DFT results

| Compound | System | Functional | Remark | Result |
|---|---|---|---|---|
| the gas-phase ligand exchange Pt(acac)2 + Al(CH3)3 → Pt(acac)(CH3) + Al(acac)(CH3)2 | acac: acetylacetonate | ωB97M-V//ωB97X-D3(BJ) | not checked against measurements; DFT didn't confirm the whole path; part of the path wasn't followed, so the barrier may be higher | enthalpy barrier at 298 K for the singlet channel relative to the free reactants -19.9 kJ/mol |
| silyl-transfer reaction RhCl3 + SiH4 → Rh(SiH3)Cl2 + HCl in the gas phase | - | ωB97M-V//ωB97X-D3(BJ) | not checked against measurements; DFT didn't confirm the whole path; a ground state's spin is unsure; part of the path wasn't followed, so the barrier may be higher | transition-state enthalpy at 298 K (relative to the separated reactants, triplet path) -37.9 kJ/mol |